At the PBEsol+DMFT level, trigonal tantalum iron silver oxide TaFeAgO6 in P312 shows a largest local d moment surviving at long times in the paramagnet of 2.862 μ_B and a max. d-shell μ_inst of 3.140 μ_B.

At the PBEsol+DMFT level, tetragonal Cr-Cu compound CrCu4 in I4/m (lattice parameters set to CrIr4 values) shows a largest local d moment surviving at long times in the paramagnet of 4.219 μ_B and a max. d-shell μ_inst of 4.318 μ_B.

At the PBEsol+DMFT level, tetragonal Y-Fe-Tl compound YFeTl5 in I4/mmm shows a largest local d moment surviving at long times in the paramagnet of 1.875 μ_B, a max. d-shell μ_inst of 2.345 μ_B and a mass enhancement factor of 3.044.

According to PBEsol+DMFT, tetragonal Nb-Zn-Tl compound NbZn2Tl in P4/mmm has a largest local d moment surviving at long times in the paramagnet of 0.075 μ_B, a max. d-shell μ_inst of 1.757 μ_B and a mass enhancement factor of 1.107.

At the PBEsol+DMFT level, tetragonal Sr3Fe2O4Cl2 in I4/mmm shows a largest local d moment surviving at long times in the paramagnet of 3.811 μ_B and a max. d-shell μ_inst of 3.849 μ_B.

At the PBEsol+DMFT level, tetragonal TiCrFe2Ir2Al2 in P-4m2 (remark: not the ground state) shows a largest local d moment surviving at long times in the paramagnet of 2.340 μ_B and a max. d-shell μ_inst of 2.856 μ_B.

At the PBEsol+DMFT level, monoclinic PrVOSe2 in C2/m (-0.5% biaxial strain parallel to (001)) shows a largest local d moment surviving at long times in the paramagnet of 2.121 μ_B and a max. d-shell μ_inst of 2.500 μ_B.

According to PBEsol+DMFT, monoclinic sodium ruthenium iron phosphide NaRuFeP2 in C2 has a largest local d moment surviving at long times in the paramagnet of 0.318 μ_B, a max. d-shell μ_inst of 1.716 μ_B and a mass enhancement factor of 1.292.